Rb3KZn2SnPb [Pm, No. 6]
functional: HSE06
average distance between Pb and its 2 nearest neighbours: 2.676 Å
average distance between Sn and its 2 nearest neighbours: 2.619 Å